Calculated properties

At the r²SCAN+rVV10 with HSE06 band edges level, LiTaO$_3$(11$\bar{2}$0) on top of tetragonal GeO$_2$(100) shows a band offset VBM(LiTaO$_3$) − VBM(GeO$_2$) of -0.865 eV and a band offset CBM(LiTaO$_3$) − CBM(GeO$_2$) of 0.629 eV. According to r²SCAN+rVV10 with HSE06 band edges, InPS$_4$(100) on top of TiO$_2$(100) [P4$_2$/mnm] has a band offset VBM(InPS$_4$) − VBM(TiO$_2$) of 0.984 eV and a band offset CBM(InPS$_4$) − CBM(TiO$_2$) of 1.08 eV. According to a dielectric-dependent hybrid with spin–orbit coupling, PbTiO$_3$/CaSnO$_3$ grown on LaAl$_{0.25}$Sc$_{0.75}$O$_3$(001) (remark: this method failed a lab check: barrier for electrons) has a band offset CBM(CaSnO$_3$) − CBM(PbTiO$_3$) of 0.597 eV. At the r²SCAN+rVV10 with HSE06 band edges level, monolayer MoSe2 on TiTe2 (remark: this method failed a lab check: a barrier's change between two contacts, against spectra) shows an n-type Schottky barrier height of 1.14 eV and a p-type Schottky barrier height of 0.663 eV. According to HSE06 with spin–orbit coupling, GaN/Ga$_{0.75}$In$_{0.25}$N grown on GaN(10$\bar{1}$0) has a band offset CBM(In$_{0.25}$Ga$_{0.75}$N) − CBM(GaN) of -0.589 eV, a calculated band gap E$_g$ of GaN of 3.22 eV and a calculated band gap E$_g$ of Ga0.75In0.25N of 2.43 eV. According to r²SCAN+rVV10, the Al(111)/ε-GaSe(0001) interface (remark: this method failed a lab check: work of separation) has a work of separation of 0.310 J/m^2. At the r2SCAN level, BeZr$_2$B$_3$ (P6/mmm) (remark: the crystal is unstable) shows an exothermicity of the reaction with Mg(s) of 0.05 eV per Mg atom. At the r²SCAN+rVV10 level, P42/mnm TiO2(100) on C2/c GdNbO4(010) shows a work of separation of 0.708 J/m^2, a shortest interatomic distance across the interface of 1.93 Å and an interface dipole of 0.617 eV.